| Crystal | Symmetry | System | Theory | Remark | Surface energy [J/m2] |
|---|---|---|---|---|---|
| intermetallic Sc5PtNi4(101) | P4/mmm | 9.3 Å thick film | MACE-MPA-0 (machine-learned potential) | - | 1.61 |
| Bi1 Sb1 Sc2(010) | Pbcm | 7.2 Å thick film | LDA | doubtful: it includes the strain energy of another functional's geometry | 0.96 |
| intermetallic LaNi4Zn2(101) | I4/mmm | 11.7 Å thick film | MACE-MPA-0 (machine-learned potential) | - | 1.36 |
| intermetallic Ti3Cu4Al2(11-20) | P-3m1 | 4.2 Å thick film | HSE06 | doubtful: it includes the strain energy of another functional's geometry | 1.73 |
| manganese ruthenium cobalt silicide MnRuCoSi | F-43m | (110) surface plane, 6.1 Å thick film | r2SCAN | doubtful: it includes the strain energy of another functional's geometry | 2.27 |
| MnNiCu2 | I-4m2 | (100) surface, 3.6 Å film | PBEsol | - | 2.10 |
| intermetallic CoNiCuAl2(11-20) | P3m1 | 5.9 Å thick film | PBEsol | - | 1.82 |
| rubidium actinium osmium oxide Rb2AcOsO6 | Fm-3m | (110) surface plane, 6.1 Å thick film | PBEsol | - | 0.73 |
| intermetallic Ti2NiAl3(10-10) | P6_3/mmc | 4.4 Å thick film | PET-OMat-S (machine-learned potential) | - | 1.61 |
| potassium zinc antimonide K4ZnSb2 | R-3m | (11-20) surface plane, 8.9 Å thick film | r2SCAN+rVV10 | - | 0.35 |
| strontium magnesium germanide SrMgGe3 | Cmcm | (110) surface plane, 8.5 Å thick film | r2SCAN | - | 0.81 |
| intermetallic Pt2Ag(10-10) | P-3m1 | 11.9 Å thick film | r2SCAN | - | 1.61 |
| intermetallic Sc5AuAl4(110) | P4/mmm | 7.1 Å thick film | PBEsol | - | 1.46 |
| intermetallic Pt3Sn(0001) | P6_3/mmc | 4.6 Å thick film | PET-OMat-S (machine-learned potential) | - | 1.02 |
| calcium bismuth fluoride Ca2BiF | P4/nmm | (001) surface plane, 8.8 Å thick film | SevenNet-0 (machine-learned potential) | - | 0.24 |
| intermetallic Ta2MoGa(110) | P4/mmm | 4.7 Å thick film | rMS-RPBEl | doubtful: it includes the strain energy of another functional's geometry | 2.00 |
| HgSnS | P3m1 | (11-20) surface, 9.9 Å film | PET-OMAD-S (machine-learned potential) | - | 0.26 |
| strontium osmium oxide SrOs2O6 | P-31m | (10-11) surface plane, 10.2 Å thick film | MACE-MPA-0+D3(BJ) (machine-learned potential) | - | 1.00 |
| Pd5Sn | R32 | (10-10) surface, 8.3 Å film | PBEsol | - | 1.77 |
| intermetallic Ag2Cu3(100) | P4/mmm | 9.7 Å thick film | PBEsol | - | 1.48 |
| intermetallic Ba8Ca(110) | I4/mmm | 9.0 Å thick film | r2SCAN | - | 0.32 |
| intermetallic RhCo2Al4(10-11) | R-3m | 10.4 Å thick film | PBEsol | - | 2.20 |
| intermetallic NiAu4Zn3(110) | P4/mmm | 4.4 Å thick film | AM05 | doubtful: it includes the strain energy of another functional's geometry | 1.33 |
| Ir2PdGa3 | P4/mmm | (110) surface, 10.3 Å film | r2SCAN | - | 1.45 |
| titanium telluride Ti3Te | Pm-3m | (111) surface plane, 11.8 Å thick film | HSE06 | doubtful: it includes the strain energy of another functional's geometry | 1.37 |
| Co2PdNi2 | R-3m | (10-11) surface, 4.4 Å film | r2SCAN+rVV10 | doubtful: it includes the strain energy of another functional's geometry | 2.47 |
| InAl2PSb2 | P3m1 | (11-20) surface, 6.4 Å film | PET-MAD-S 1.6 (machine-learned potential) | - | 0.56 |
| intermetallic LaNi2Al5(010) | Immm | 7.0 Å thick film | PBEsol | - | 1.73 |
| intermetallic Ti4CrGa3(100) | I4/mmm | 10.7 Å thick film | HSE06 | doubtful: it includes the strain energy of another functional's geometry | 1.97 |
| intermetallic NiCu4Al5(110) | P4/mmm | 8.3 Å thick film | HSE06 | doubtful: it includes the strain energy of another functional's geometry | 0.95 |
| intermetallic LaYGa2(110) | P4/mmm | 20.5 Å thick film | HSE06 | doubtful: it includes the strain energy of another functional's geometry | 0.99 |
| hafnium zirconium nitride HfZr2N | Immm | (100) surface plane, 9.9 Å thick film | HSE06 | doubtful: it includes the strain energy of another functional's geometry | 2.38 |